At the DFT (r2SCAN) level, a regular Si–Si bond carrying 2 additional F atoms, near the SiO₂/Si-strained Si₀.₅Ge₀.₅(001) interface (1.6 Å deep in Si₀.₅Ge₀.₅, measured from interface 1) (remark: one site in one model; its depth differs with its charge; not checked against measurements) shows a binding energy (positive if bound) relative to 2 separate atoms of interstitial F 8.4 Å into the Si0.5Ge0.5 (Fermi level at the VBM of Si0.5Ge0.5) of 4.04 eV, a binding energy (positive if bound) relative to 2 separate atoms of interstitial F 8.4 Å into the Si0.5Ge0.5 (Fermi level at mid-gap of Si0.5Ge0.5) of 4.17 eV and a binding energy (positive if bound) relative to 2 separate atoms of interstitial F 8.4 Å into the Si0.5Ge0.5 (Fermi level at the CBM of Si0.5Ge0.5) of 3.75 eV.